r²SCAN+rVV10 on rescaled rev-vdW-DF2 geometries predicts that I substituting for one Al atom at a depth of 5.4 Å in Al-terminated Al3Ti(110) (remark: the same calculation in rev-vdW-DF2 missed its lab check on pure metals) has a ΔE for host + HI(g) → host with I replacing one Al + ½ H2(g) + Al(s) of 2.07 eV.

DD-r²SCAN gives an oxygen vacancy defect in sinoite (disilicon dinitride oxide) (net spin 1 μB at charge -1 and 0 μB at charge -2) (remark: a lower electronic state was found; such values missed their lab check) a Franck–Condon energy EFC in final charge state -1, from the ground-state geometry of initial charge state -2 of 1.77 eV, a Huang-Rhys parameter for charge state -1, from the relaxed geometry of charge state -2 of 34, an effective phonon energy at charge -1, -1/-2 configuration coordinate of 47 meV, a Franck–Condon energy EFC in final charge state -2, from the ground-state geometry of initial charge state -1 of 1.21 eV, a Huang-Rhys parameter for charge state -2, from the relaxed geometry of charge state -1 of 23 and an effective phonon energy at charge -2, -1/-2 configuration coordinate of 46 meV.

r²SCAN-D4/SMD//B3LYP-D4 predicts that the exchange reaction Ge(OH)3(OGe(OH)3) + H3PO4 → P(O)(OH)2(OGe(OH)3) + Ge(OH)4 in aqueous medium (undissociated molecules at 1 mol/L in pure water, no explicit solvent) (remark: checked against only a few measurements) has a free-energy change ΔG from reactants to products at 25 °C of -0.5 kJ mol⁻¹.

PBEsol gives antipolar orthorhombic (Pbca) HfO2 with Ti on 6.25% of the cation sites (clamped to the polar phase's (001) plane at -2% biaxial strain, in its own lowest orientation, one quasi-random Hf30Ti2O64 cell) (remark: not checked against measurements) a pseudocubic lattice parameter, shortest axis of 4.899 Å, an intermediate pseudocubic lattice parameter of 5.114 Å and a longest pseudocubic axis of 5.206 Å.

rev-vdW-DF2 predicts that adsorbed TaCl3 on ε-TaN(10-11) (N termination) (remark: this method missed its lab check on binding energies) has an adsorption Gibbs free energy ΔG_ads(T, p) at T = 200 °C and p = 10 Pa, harmonic approximation of -4.31 eV, an adsorption Gibbs free energy ΔG_ads(T, p) at T = 300 °C and p = 10 Pa, harmonic approximation of -4.03 eV and an adsorption Gibbs free energy ΔG_ads(T, p) at T = 400 °C and p = 10 Pa, harmonic approximation of -3.76 eV.

r²SCAN+rVV10 predicts that the reaction Si-O + HF → Si-F + H-O of one molecule with one Si-O bond in amorphous SiO2 of ordinary density, built by bond switching (at one 1.64 Å bond picked for a low product, with the attacked Si bonded to 4 O, and the leaving O to 2 Si at an angle of 143° to the bond, with the molecule beside it, before it reacts) (remark: the glass is a bond-switching model) has a d(Si–O) between the attacked and leaving atoms of 1.64 Å, a Si–F_mol distance at the attacked Si of 4.18 Å, a distance between the F of the molecule and the transferred H of 0.94 Å and a r(leaving O···transferred H) of 4.30 Å.

RPBE//r²SCAN+rVV10 predicts that the reaction SiH3(g) + H* → SiH4(g) (abstraction by a radical) at a surface C atom on H-covered 4H-SiC(000-1) (0.98 nm² cell) (remark: not checked against measurements) has a ΔE_ads of the pre-reaction complex (negative when bound) of 0.05 eV, a ΔE_rxn (separated reactants → separated products) of 0.36 eV, a relative energy of the adsorbed product state before desorption (separated reactants = 0) of 0.43 eV and a desorption energy of the gas-phase product of -0.07 eV.

r²SCAN-D4/SMD//B3LYP-D4 gives H2SO4-mediated In–As bond scission in the InAs model cluster In(OH)2(H2O)-AsH2 in water (3 further explicit waters, etchant at 1 mol/L, its parts already together, a path on which the metal first binds the new group) (remark: this method missed its lab check; the change with temperature is unreliable; the metal has fewer neighbors than in many solids, so may react far more easily than its film; the metal may hold too few waters; ωB97M-V's barriers on metals are below measured ones) a log10 k (Eyring, per bond, k in s⁻¹, 80 °C, 1 M preassociated etchant) of -0.2 and a log10 k (Eyring, per bond, k in s⁻¹, 160 °C, 1 M preassociated etchant) of 2.5.

transition-state theory on PBE0-D3(BJ) predicts that the gas-phase reaction Se(nPr)2 → SeH(nPr) + propene (remark: not checked against measurements) has a log10 of the HPL rate constant k∞ in s⁻¹ at 200 °C of -15.9, a log10 of the HPL rate constant k∞ in s⁻¹ at 300 °C of -10.6 and a log10 of the HPL rate constant k∞ in s⁻¹ at 400 °C of -6.9.

PBEsol predicts that randomly placed interstitial C atoms in NiSi [Pnma] (3.1 per 100 lattice sites, begun on the site that a learned potential chose) (remark: the interstitials may not be on their most stable site; many defects may have changed form on relaxing) has a D_calc of 6.02 g/cm^3 and a relative volume difference from the pristine crystal with the same number of sites (uncertain by 0.5 percentage points or more) of 2.0 %.

rev-vdW-DF2 gives the Rh2Si (111) surface [#62] (outer planes as cut: Rh/Rh/Si/Si at depths of 0.0/0.2/0.8/1.0 Å, axes: 5.5 × 3.9 × 7.4 Å) (remark: not checked against measurements) a surface energy per unit area (at mid-range chemical potentials) of 2.33 J m-2, a surface energy per unit area (Si-poor limit) of 2.40 J m-2 and a surface energy per unit area (Si-rich limit) of 2.26 J m-2.

r²SCAN + Boltzmann transport with a constant mean free path predicts that RhGa3 [#136] (r2SCAN structure) (remark: this method missed its lab check; a component's sign depends on the scattering that is assumed; the bands' parts of the mean Hall coefficient nearly cancel, so unequal scattering could change even its sign) has an ordinary Hall coefficient for B ∥ a and ωcτ ≪ 1 at 295 K (RH < 0 for electrons) of 8.17 ×10⁻¹⁰ m³/C, an initial slope dρ_H/dB of the ordinary Hall resistivity at 295 K for B ∥ c (negative if electron-like) of -26.4 ×10⁻¹⁰ m³/C and an ordinary RH at 295 K (low-field limit, directional average, negative if electron-like) of -3.37 ×10⁻¹⁰ m³/C.